Task: estimate the r²SCAN+rVV10 result for one Cl2 molecule on free-standing monolayer h-BN with a four-atom hole (one N and its three neighbours) whose 6 rim atoms are replaced by O (at the transition state for passing through) (remark: within the noise).
Answer: 4th largest harmonic eigenfrequency of the guest with the host lattice fixed 70 cm⁻¹, 5th largest harmonic eigenfrequency of the guest with the host lattice fixed 46 cm⁻¹ and ν‡ along the reaction coordinate (sheet held fixed) 89 cm⁻¹

Task: estimate the r²SCAN+rVV10 result for one molecule of N2 on a freestanding graphene monolayer missing two fused six-membered rings (10 atoms), with one hydrogen atom on each of the 8 pore-edge atoms (at the top of the permeation barrier) (remark: within the noise).
Answer: 4th largest harmonic eigenfrequency of the guest with the host lattice fixed 93 cm⁻¹, harmonic wavenumber of the guest with the sheet held still (5th highest mode, negative if imaginary) -20 cm-1 and ν‡ along the reaction coordinate (sheet held fixed) 56 cm⁻¹